Simulation summary

Calculations on RbLi2N3H6 [Cmcm] with r²SCAN+rVV10 yield a Rb 4p orbital occupancy per atom of 6.0, an occupied Rb 4p band centre relative to the VBM of -10.95 eV, a N 2p orbital occupancy per atom of 4.5, an occupied N 2p band centre relative to the VBM of -3.01 eV, a H 1s orbital occupancy per atom of 0.4 and an occupied H 1s band centre relative to the VBM of -6.16 eV.